Calculated properties

When the band of the symmetric C-H stretch of CH2 bonded to C and Zn (one mode per cell) at the reacting site after the step Hf-O-H* + ZnEt2 → Hf-O-ZnEt* + C2H6 (earlier: HfCl4 binds at O-H and loses Cl as HCl, then H2O replaces the grafted group's Cl with OH, releasing HCl (three times)) on (101)-oriented alpha-cristobalite SiO2 with 4.9 Q3 Si-OH surface sites per nm² (1.6 nm² supercell) is calculated with rev-vdW-DF2 (remark: not checked against measurements; the product may have lower forms), the IIR per cell (E ⊥ surface) is 6.3 km/mol. We ran r2SCAN on HSE06 geometries on C on N's site next to a vacancy of B in BN [F-43m] (charge -1, spin 1/2, about Cs symmetry, nucleus: B with 4 N at 1.52 to 1.59 Å, 1.52 Å from the atom with the most spin, mean of 2 alike, the lower in isotropic coupling's size of 2 such) and found that its ¹¹B quadrupolar coupling constant CQ is -0.57 MHz and its spin density integrated over the atom's Voronoi cell is -0.002 electrons. We ran r²SCAN on Pt diffusion by exchange with a vacancy in hexagonal vanadium nitride (VN) [P-6m2] (occupying the V lattice site, associated with a missing V atom) (remark: not checked against measurements; a structure wasn't relaxed in its final electronic state; activation energies built on it missed their lab check) and found that its barrier to migration parallel to the (001) plane is 3.01 eV, its upper bound on the barrier to 3D long-range migration, Em is 3.16 eV and its highest transition-state energy among the impurity hops, referenced to the ground-state impurity–vacancy complex is 2.89 eV. When a Si atom (bonded to 4 Si at 2.33 to 2.35 Å; 2.6 Å from the defect's centre; 6.4 Å into the Si from the other interface) at interstitial H (charge -1; 8.9 Å into the Si from the interface) in a stack of SiO2 on (001)-oriented Si is calculated with r2SCAN ΔSCF on HSE06 geometries (remark: atoms' shifts narrowly missed their lab check; one small model of the interface; the frozen core made Si's shifts 12% too large in test molecules), the Si 2p binding energy shift with respect to the same atom without the defect is -0.58 eV. We ran r2SCAN+rVV10 on the band of the antisymmetric Si-C stretch of C bonded to four Si (mixed with the rock of SiH3 bonded to C; the lower in wavenumber of 2 such; 2 modes per cell) at the reacting site after the step Si2H6(g) → SiH3* + SiH3* (at the two atoms of one dimer (bare Si and bare C)) on otherwise H-terminated Si(001)-2×1 (2.4 nm² supercell) (remark: not checked against measurements; the product may have lower forms; less sure, as it couples to atoms that were held) and found that its IIR per cell (E ⊥ surface) is 0.9 km/mol. When Hf0.5Zr0.5O2 with the antipolar Pbca structure (+2% biaxial strain relative to the polar phase's (101) plane, lowest-energy orientation for this phase, one Hf16Zr16O64 SQS cell) is calculated with r2SCAN+rVV10 (remark: not checked against measurements), the short lattice constant of the pseudocubic cell is 5.044 angstrom, the intermediate pseudocubic lattice parameter is 5.141 angstrom and the max(apc, bpc, cpc) is 5.272 angstrom. When the Mn–Li complex (MnGa–LiGa) in hexagonal gallium nitride (charge -2, spin 2, about Cs symmetry, nucleus: Ga with 4 N at 1.89 to 1.96 Å, 3.15 Å from the atom with the most spin, mean of 2 alike) is calculated with r2SCAN on HSE06 geometries, the ⁶⁹Ga nuclear quadrupole coupling eQV_zz/h is -15.2 MHz and the spin density integrated over the atom's Voronoi cell is 0.018 electrons. We ran r2SCAN with half a core hole on an O atom (neighbours Zn at 1.98 Å (which has 4 O), In at 2.11 Å (5 O), In at 2.11 Å (6 O)) in amorphous mixed oxide of indium, gallium and zinc in the atomic proportions 2:3:1 (quenched structure 8, no defects, broadening of 1 eV, energy axis shifted so the ZnO peak matches experiment) (remark: such values missed their lab check; a learned potential made the glass) and found that its oxygen K-edge absorption peak energy (5th of 5 peaks) is 543.9 eV.